dicesium cerium hexachloride (Cs₂CeCl₆) [P3̄m1] by r2SCAN+rVV10 => hole effective mass in the ab plane 4.5 m_e, m_h* along c 3.4 m_e
cadmium indium fluoride Cd₃In₂F₈ [C2/m] by r2SCAN+rVV10 => m*_h (4° off [101̄]) 1.6 m_e, b-axis hole effective mass 2.0 m_e, hole mass 23° off the ab-plane normal 2.9 m_e
Ba₂Ta₆O₁₅(SeO₃)₂ [C2/m] by r²SCAN => a-axis hole effective mass 1.9 m_e, b-axis hole effective mass 2.7 m_e
calcium difluoride (CaF₂) [Pnma] by r²SCAN => m_h* along c 3.9 m_e, b-axis hole effective mass 4.5 m_e, a-axis hole effective mass 7.5 m_e
Li₂V(CO₃)₂ [P2₁/c] by r2SCAN+U => a-axis hole effective mass 3.9 m_e
gadolinium titanium molybdenum oxide Gd₂TiMoO₈ [I4̄] by r²SCAN => hole effective mass in the ab plane 4.2 m_e, m_h* along c 7.9 m_e
rubidium lead chromium chloride Rb₃PbCr₂Cl₉ [C2] by r2SCAN+U+rVV10 => b-axis hole effective mass 1.3 m_e, hole mass 8° off the ab-plane normal 1.4 m_e, hole effective mass m_h* at 8° from [100] 3.0 m_e
lithium palladium rhodium oxide LiPdRhO₄ [Imma] by r²SCAN => m_h* along c 1.5 m_e, b-axis hole effective mass 1.5 m_e, a-axis hole effective mass 5.0 m_e
calcium vanadium oxide Ca₂VO₃ [P3̄m1] by r2SCAN+U => hole effective mass in the ab plane 8.9 m_e
BaLuIO₆ [P312] by r²SCAN => hole effective mass in the ab plane 8.0 m_e, m_h* along c 12 m_e
calcium yttrium sulfide CaY₂S₄ [Pnma] by r²SCAN => m_h* along c 0.38 m_e, a-axis hole effective mass 1.7 m_e, b-axis hole effective mass 2.9 m_e
InPSe2S2 [P1] by r2SCAN+rVV10 => m*_h (24° off [011]) 0.59 m_e, m*_h (12° off [11̄1]) 0.97 m_e, effective hole mass along a direction tilted 22° from the normal to the b–c plane 1.7 m_e
potassium mercury fluoride KHgF₆ [P1̄] by r²SCAN => m*_h (7° off [011̄]) 1.6 m_e, m*_h (7° off [011]) 13 m_e
BaScO₂F [P4/mmm] by r²SCAN => hole effective mass in the ab plane 1.0 m_e, m_h* along c 42 m_e
Ge(NH₂)₂F₂ [C2/m] by r2SCAN+rVV10 => b-axis hole effective mass 0.38 m_e, m*_h (29° off [101]) 36 m_e
lithium copper protactinium sulfide Li₂CuPa₂S₆ [C2/m] by r²SCAN => effective hole mass along a direction tilted 7° from the normal to the b–c plane 39 m_e
NbTe₃O₉ [Cc] by r²SCAN => hole mass 2° off the ab-plane normal 1.8 m_e, hole effective mass m_h* at 2° from [100] 3.7 m_e, b-axis hole effective mass 6.2 m_e
potassium indium sulfide KInS₂ [C2/c] by r2SCAN+rVV10 => b-axis hole effective mass 1.9 m_e, a-axis hole effective mass 2.0 m_e, m_h* (⊥ ab plane) 20 m_e
indium aluminum chromium telluride In₂AlCrTe₆ [C2/c] by r2SCAN+rVV10 => b-axis hole effective mass 0.41 m_e, a-axis hole effective mass 0.47 m_e, m_h* (⊥ ab plane) 4.5 m_e
lanthanum orthovanadate (LaVO₄) [I4₁/a] by r²SCAN => hole effective mass in the ab plane 2.5 m_e, m_h* along c 6.4 m_e
Na2CeAg2S4 [C2/m] by r²SCAN => b-axis hole effective mass 0.57 m_e, hole effective mass at 10° from the c axis 4.9 m_e, effective hole mass along a direction tilted 10° from the normal to the b–c plane 16 m_e
HgCd4Cl8 [C2/m] by r2SCAN+rVV10 => b-axis hole effective mass 0.61 m_e, hole mass 4° off the ab-plane normal 28 m_e
SeOCl₂ [P2₁/c] by r2SCAN+rVV10 => hole mass 19° off the ab-plane normal 3.0 m_e, hole effective mass m_h* at 19° from [100] 9.9 m_e, b-axis hole effective mass 10 m_e
CsAsCl6 [C2/c] by r2SCAN+rVV10 => m*_h (17° off [101]) 2.1 m_e, m*_h (18° off [101̄]) 5.8 m_e, b-axis hole effective mass 9.5 m_e